Simulation summary

formula & symmetry & case & functional & volume [Å³/atom] \\
\hline
SrFe2ZrO6 & P4/mmm & at 12 GPa & rigid-ion Morse (force field) & 10.5 \\